Computed values

Task: estimate the HSE06 hybrid DFT result for a (001)-oriented surface of HfB in Cmcm (8.0 Å film).
Answer: density of states within about 0.2 eV of the Fermi energy 0.307 states/eV per atom

Task: estimate the PBEsol+D3(BJ) result for the neutral Mg vacancy (V_Mg) (site 2 of 3) in Mg3CdZn2Se6 in Cm (36-atom cell, from the pure elements) (remark: doubtful: it includes the strain energy of another functional's geometry).
Answer: defect formation enthalpy ΔHf 5.1 eV

Q: What does HSE06 hybrid DFT give for an Au substitutional on Pd (Au_Pd) (site 1 of 4) in Hf2Pd9Sn in P4/mmm (1 in 18) (remark: doubtful: it includes the strain energy of another functional's geometry)?
A: The substitutional energy is 1.0 eV.

Q: What does r2SCAN+SOC give for the (010) surface of Hf5C4N in Immm (9.2 Å film)?
A: The density of states within about 0.2 eV of the Fermi energy is 0.183 states/eV per atom.

Task: estimate the MACE-MPA-0+D3(BJ) (machine-learned potential) result for InAlTeS2 in Cm.
Answer: formation energy from the elements -0.7 eV per atom

Q: What does HSEsol give for Rh2CoRu5Ni4 in Cm (remark: doubtful: it includes the strain energy of another functional's geometry)?
A: The RhCo3Ni2–RhRu3Ni2 mixing energy (Amm2 endmembers as reference) is -81.96 meV/atom.

Q: What does PET-OMat-S (machine-learned potential) give for Co2NiPtCu6 in Pm?
A: The formation energy from the elements is 0.0 eV per atom.

Task: estimate the MGGAC result for a 2D sheet of 1T-CaI2 (1 layer).
Answer: conduction-band effective mass 0.66 m_e

Task: estimate the HSE06+D3(BJ) result for 6R-TaS2 in R3m.
Answer: density of states within about 0.4 eV of the Fermi energy 0.405 states/eV per atom

Q: What does PBEsol+DMFT give for Fe7PtNi6 in P4/mmm?
A: The max. long-lived d moment (PM state) is 2.252 μB and the maximum equal-time d-shell moment is 2.607 μB.

Task: estimate the DFT (PBEsol) result for the neutral Pt vacancy (Vac_Pt) in Hf2V3Pt in R-3m (24-atom cell, from the pure elements).
Answer: defect formation enthalpy ΔHf 5.6 eV

Q: What does r2SCAN meta-GGA give for a Sc substitutional on Ta (Sc_Ta) in TaNb2W5 in I4/mmm (1 in 4)?
A: The lattice parameter along the a axis is 4.546 Å, the c-axis length is 12.84 Å, the average of the 8 shortest interatomic distances from the doping site is 2.799 Å and the relative change in volume per atom is 0.267 %.

Q: What does DFT (PBEsol) give for a (110)-oriented surface of Zr5Fe4Co in P4/mmm (8.8 Å film)?
A: The γ_surf is 2.1 J m-2.

Task: estimate the r2SCAN+D3(BJ) result for a Lu substitutional on Ca (Lu_Ca) in CaV2O5 in P21/m (1 in 4).
Answer: substitutional energy -0.4 eV

Task: estimate the PET-OMat-S (machine-learned potential) result for TiRuCoGe in F-43m.
Answer: modulus of rigidity (Hill average) 38.29 GPa, VRH Young's modulus 107.9 GPa, stiffness matrix element C11 208.9 GPa, stiffness matrix element C12 190.7 GPa, stiffness matrix element C44 88.68 GPa and ν (Hill average) 0.409

Q: What does SevenNet-l3i5 (machine-learned potential) give for AgCu9 in P4/m?
A: The cell volume per atom is 12 A^3/atom.

Q: What does r2SCAN meta-GGA give for a neutral Pt antisite on the Pd site (Pt_Pd) in PtPdAl in Pnma (24-atom cell, from the pure elements)?
A: The defect formation enthalpy ΔHf is -0.1 eV.

Q: What does RPA@r2SCAN give for TiV3B4 in Cm?
A: The formation energy from the elements is -0.8 eV per atom.

Task: estimate the HSE06 hybrid DFT result for Ga4GeSb2Te in I-42m.
Answer: formation energy from the elements -0.2 eV per atom

Q: What does DFT (PBEsol) give for a neutral Ca antisite on the Zn site (Ca_Zn) in Ca2Ni2Zn in Immm (40-atom cell, from the pure elements)?
A: The defect formation enthalpy ΔHf is 1.4 eV.

Q: What does SevenNet-l3i5 (machine-learned potential) give for Al3B3As4Sb2 in P3m1?
A: The formation energy from the elements is 0.0 eV per atom.

Q: What does DFT (PBEsol) give for a Pt substitutional on Ir (Pt_Ir) in IrAl3 in P42/mnm (1 in 8)?
A: The density of states within about 0.4 eV of the Fermi energy is 0.187 states/eV per atom.

Q: What does rVV10 give for a 2D sheet of Ag2TcI6 in R-3 (2 layers) (remark: doubtful: the average over energy may be far from the value at the Fermi level itself, and can even change the other way)?
A: The density of states within about 0.2 eV of the Fermi energy is 1.042 states/eV per atom.

Task: estimate the HSE06 hybrid DFT result for a (010)-oriented surface of K2Li3Br5 in C2/m (6.3 Å film).
Answer: electron affinity 1.7 eV

Task: estimate the DFT (PBEsol) result for Sc substituting for Ca in CaF2 in Pnma (1 in 8).
Answer: calculated largest gap near EF 6.797 eV and calculated ε(lowest unoccupied) − ε(highest occupied) 0.299 eV
In the lab, undoped CaF2 (fluorite, Fm-3m) shows a band gap of 12.2 eV (low temperature).

Q: What does r2SCAN meta-GGA give for a (10-10)-oriented surface of Hf6Sn2Ge in P-62m (13.1 Å film)?
A: The density of states within about 0.2 eV of the Fermi energy is 0.702 states/eV per atom.

Q: What does HSE06 hybrid DFT give for the (110) surface of FeAlO4 in I41md (8.7 Å film) (remark: not the ground state)?
A: The largest single-site spin moment (m_max) is 2.749 μB.

Q: What does PET-OMAD-S (machine-learned potential) give for a (110)-oriented surface of CdSiN2 in I-42d (13.5 Å film)?
A: The γ_surf is 1.9 J m-2.

Task: estimate the r2SCAN meta-GGA result for a Cd substitutional on Hg (Cd_Hg) in Hg2NiTeO6 in R-3 (1 in 8) (remark: not the ground state).
Answer: lattice parameter along the a axis 5.486 Å, c-axis length 13.58 Å, average of the 3 shortest interatomic distances from the doping site 2.207 Å and relative change in volume per atom -0.385 %

Q: What does PET-MAD-S 1.6+D3(BJ) (machine-learned potential) give for MgAg2SiTeS3 in Cm?
A: The shear sound speed (polycrystalline) is 1.907 km s⁻¹ and the Debye characteristic temperature from elastic data is 224.7 K.

Q: What does DFT (PBEsol) give for a Sn substitutional on Al (Sn_Al) in Cr3Si-type Mo3Al (1 in 8)?
A: The substitutional energy is 1.0 eV.

Q: What does TM give for a (010)-oriented surface of Cd2HgS3 in Cmc21 (7.2 Å film)?
A: The ionization energy is 5.8 eV.